rhombohedral BaF$_{6}$Mo [R$\bar{3}$] (+1.12% shear deformation between [11$\bar{2}$0] and [0001]) was studied in r²SCAN (remark: doubtful: the average over energy may be far from the value at the Fermi level itself, and can even change the other way), where its near-Fermi-level density of states (DOS, window half-width ≈ 0.2 eV) equals 0.995 states/eV per atom.
Within HSE, Cs2InH5 [P4/mmm] (+2% uniaxial strain along [110], other dimensions held) is found to have an average nearest-neighbor distance ⟨d$_{NN}$⟩ of 2.245 Å, a shortest In–neighbor distance in the first coordination shell of 1.922 Å and a maximum distance from In to its first-shell neighbors of 2.066 Å.
V2MoO8 [Cmm2] (-0.75% uniaxial strain along [100]) was studied in PET-MAD-S 1.6 (machine-learned potential), where its E$_{strain}$ equals 0.409 meV/atom and its stress along the uniaxial loading direction (positive for tension) equals -1.290 GPa.
Within r2SCAN+SOC, hexagonal SnTi$_{2}$ [P6$_{3}$/mmc] ((10$\bar{1}$0)-plane biaxial strain: +2.4%) is found to have a near-Fermi-level density of states (DOS, window half-width ≈ 0.2 eV) of 0.554 states/eV per atom, an E$_{strain}$ of 14.60 meV/atom and a direction-averaged in-plane stress σ$_{ip}$ (positive for tension) of 5.130 GPa.
Within r²SCAN, tetragonal Co$_{3}$MoPt$_{4}$ [I4/mmm] is found to have a near-Fermi-level density of states (DOS, window half-width ≈ 0.2 eV) of 0.696 states/eV per atom, a spin polarization ratio near the Fermi energy of -29.63 % and a largest atomic spin magnetic moment of 2.220 Bohr magnetons.
HfSnMnN [Cmcm] was studied in rVV10, where its lowest ω$_{opt}$(Γ) (< 0 if imaginary) equals -204.4 cm⁻¹.
cubic CaCu$_{4}$Sb$_{12}$ [Im$\bar{3}$] was studied in r²SCAN, where its near-Fermi-level density of states (DOS, window half-width ≈ 0.4 eV) equals 0.394 states/eV per atom.
tetragonal Be$_{2}$PbSb$_{4}$Sn [I$\bar{4}$] was studied in optPBE-vdW, where its volume per atom equals 29.8 Å³ per atom.